DFT results

compound	symmetry	theory	remark	computed band gap [eV]
LiTl2TbCl6	P21/c	HSE	4f levels left out	5.16
GdYS2F2	P4mm	HSE	-	2.25